Computed values

Calculations on CaTa2O11P2 (space group C2/c, #15) (at 300 kelvin) with r²SCAN yield an ω at 50% κph accumulation of 54 cm^-1 and an ω at 90% κph accumulation of 260 cm^-1.

With r²SCAN, we obtain for Hf3O3N2 (space group Cmcm) (at 300 K) an ω at 50% κph accumulation of 59 cm^-1 and an ω at 90% κph accumulation of 167 cm^-1.

Calculations on γ-VLi3O4 (at 600 kelvin) with r²SCAN yield an ω at 50% κph accumulation of 78 cm^-1 and an ω at 90% κph accumulation of 199 cm^-1.

With r2SCAN+U, we obtain for NiMgGe2O6 (space group C2/c, #15) (at 300 kelvin) an ω at 50% κph accumulation of 61 cm^-1 and an ω at 90% κph accumulation of 181 cm^-1.

Calculations on SrZnOS (space group P63mc) (at 300 K) with r²SCAN yield an ω at 50% κph accumulation of 59 cm^-1 and an ω at 90% κph accumulation of 144 cm^-1.

With r²SCAN, we obtain for monoclinic CuNb2O6 (space group P21/c) (at 300 K) an ω at 50% κph accumulation of 61 cm^-1 and an ω at 90% κph accumulation of 212 cm^-1.

With r²SCAN, we obtain for AlBiAg2S4 (space group Pmn21, #31) (at 300 kelvin) an ω at 50% κph accumulation of 23 cm^-1 and an ω at 90% κph accumulation of 166 cm^-1.

With r²SCAN, we obtain for SrHfB2O6 (space group R-3, #148) (at 300 kelvin) an ω at 50% κph accumulation of 59 cm^-1 and an ω at 90% κph accumulation of 160 cm^-1.